First-principles data

initially bare Cu(111), after adsorbing 9.1 S per nm², 0.66 nm² cell by r2SCAN+rVV10 (remark: a rebuilt layer, which a real surface needn't reach) => initial-state mean Bader charge of the surface copper atoms that go on to bond 1 added S 0.01 e, mean QTAIM (Bader) atomic charge of surface Cu in the modified surface, 1 added S attached 0.12 e, d$_{bb}$(Cu–Cu), mean over intact back bonds, before modification, surface Cu bonded to 1 added S 2.513 angstrom, average length of the unbroken Cu–Cu back bonds after surface modification, for surface Cu atoms with 1 added S attached 2.530 angstrom
gas-phase reaction Zn(N(CH3)2)(C2H5) → ZnH(N(CH3)2) + C2H4 by transition-state theory on PBE0-D3(BJ) with Lindemann falloff (remark: the same calculation in ωB97M-V missed its lab check on main-group rates) => lg(k/s⁻¹) at 300 °C in 100 Pa of N$_{2}$ -6.2
hydrogen interstitial defect in amorphous In-Ga-Zn oxide of metal composition In:Ga:Zn = 4:1:1, 174-atom sample no. 4 by DD-PBE0 + transition-state theory with r2SCAN prefactors (remark: a learned potential made the glass; the activation energy is too high, to judge by measurements) => defect diffusivity at 100 °C in charge state +1, as log10(D in cm²/s) -19.7, defect diffusivity at 200 °C in charge state +1, as log10(D in cm²/s) -15.7, defect diffusivity at 300 °C in charge state +1, as log10(D in cm²/s) -13.1, defect diffusivity at 400 °C in charge state +1, as log10(D in cm²/s) -11.3
clean gold (111) surface, ordered monolayer of the thiol C2H6S (R-SH → RS* + ½ H2, R = ethyl), 4.58 molecules per nm², 1 per cell by rev-vdW-DF2 (remark: this kind of calculation missed its lab check; without the metal adatoms that real thiolates bind; such changes were mostly too negative; without the herringbone reconstruction) => change in work function after coating (Δφ) -1.48 eV
clean Si(001)-2×1, with its top layer of As, reaction Al (adatom) + As (top layer) → Al (top layer) + As (adatom) (incorporation of an adatom), 2.36 nm² cell by HSE06-D3(BJ)//r2SCAN+rVV10 (remark: not checked against measurements) => energy of incorporation, negative when favorable 0.09 eV
the reaction BCl3* → BCl2* + Cl* on Ir(111) by RPBE//rev-vdW-DF2 => barrier height from the adsorbed reactant to the transition state 0.10 eV, apparent activation barrier, referenced to the gas-phase reactant 0.12 eV
m-HfO$_{2}$ (-101) slab in vacuum (P21/c, 8 cation layers), at +3% biaxial strain, bare by HSE06 on r2SCAN+rVV10 geometries (remark: not checked against measurements; the k-mesh can miss a band edge) => EA (bulk band edge, mean of both faces) 1.51 eV
TiCl4 adsorbed on bare tetragonal SrTiO3(001), TiO2-ended, coverage 0.83 per nm², reacted: split into Ti (on O and Sr) and 4 × Cl (on Ti), 4 Ti-Cl bonds opened by ωB97M-V//r2SCAN+rVV10 (remark: not checked against measurements; the real surface's reconstruction is left out; other products may be lower) => ΔE$_{ads}$, reactive, from the gas phase (exothermic < 0) -4.56 eV
the gas-phase reaction SbH2(NHMe) → SbH3 + HN=CH2 by transition-state theory on ωB97M(2)//PBE0-D3(BJ) (remark: not checked against measurements) => log10 of the HPL rate constant k∞ in s⁻¹ at 200 °C -21.5, log10 of the HPL rate constant k∞ in s⁻¹ at 300 °C -15.4, log10 of the HPL rate constant k∞ in s⁻¹ at 400 °C -11.2
wurtzite Al$_{0.67}$Sc$_{0.33}$N containing 8.33 at.% yttrium relative to total cations, (0001) film at -3% biaxial strain, one quasi-random Al28Sc16Y4N48 cell by LDA (remark: not checked against measurements) => cell length a 3.211 angstrom, cell parameter c 5.137 angstrom
Mo(111) with adsorbed cyclo-C(CH$_{2}$CH$_{3}$)CH$_{2}$CH$_{2}$CHCHCH by rev-vdW-DF2 => shortest adsorbate-to-substrate C–Mo bond distance 2.24 angstrom, shortest adsorbate-to-substrate H–Mo bond distance 2.07 angstrom, maximum C–C bond distance in the adsorbate 1.53 angstrom, intra-adsorbate C–H bond length 1.16 angstrom
amorphous phase of In-Ga-Zn-O with 3:1:1 cation stoichiometry, O atom (bonded to 4 In; 3.68 Å from the defect) at an O vacancy (charge +2; the missing O was bonded to 2 In and 2 Zn; nearest metals Zn at 2.2 Å, In at 2.4 Å, In at 2.5 Å, Zn at 2.7 Å and Ga at 3.4 Å) by r2SCAN (remark: not checked against measurements; a learned potential made the glass; without the cell's charged background, about 0.2 eV higher per unit of positive charge; with the core hole its sign may differ) => initial-state O 1s binding energy relative to the average for oxygen in the defect-free film -0.17 eV, initial-state O 1s core-level shift (CLS) from the same atom's binding energy in the pristine structure -0.08 eV
gas-phase dissociative ionization e⁻ + Te(OEt)2 → Te(OEt) + OEt⁺ (rearranged) + 2 e⁻ by ωB97M-V//ωB97X-D3(BJ) (remark: not checked against measurements) => thermochemical onset at 0 K 8.57 eV
a free-standing (001) film of 4 cation layers cut from polar orthorhombic (Pca21) Hf0.5Zr0.5O2, polar axis c, Hf and Zr in alternate planes, 1×2 cell, with 1 × (O²⁻ added on the positive face and O²⁻ taken off on the negative face) per 53 Å² cell by PBEsol on r2SCAN+rVV10 geometries (remark: not checked against measurements) => polymorph energy of the bulk from which the slab was cut, measured from the monoclinic (P21/c) bulk 55.8 meV per cation
gas-phase ion-pair formation e⁻ + MoCpMe(CO) → MoMe(CO)⁺ + Cp⁻ + e⁻ by ωB97M-V//ωB97X-D3(BJ) (remark: not checked against measurements; a ground state's spin is unsure) => thermochemical onset at 0 K 8.90 eV
α-PbO$_{2}$-structured TiO$_{2}$ with 1 Sr replacing Ti and 1 vacant O site for every 16 formula units, lowest arrangement found, stress-free by HSE06 on r2SCAN+rVV10 geometries (remark: the same calculation in r2SCAN+rVV10 missed its lab check; the rutile cell is partly reconstructed; the rutile cell can't hold a distortion that may lower it; the α-PbO2-type cell is partly reconstructed; these methods wrongly put other TiO2 phases below rutile; the α-PbO2-type cell's phonons weren't tested) => energy difference ΔE relative to the rutile structure -40.9 meV per formula unit